r2SCAN predicts that the N_i defect in elemental silicon-I (neutral, 1 unpaired electron) has a minimum nitrogen–silicon separation r_min of 1.72 Å, a spring constant for stretching between nitrogen and the closest silicon atom of 20.0 eV/Å², a 2nd to 3rd shortest N–Si interatomic distance of 1.77 Å and a N–Si stretching force constant for the 2nd to 3rd nearest Si atoms of 13.7 eV/Å².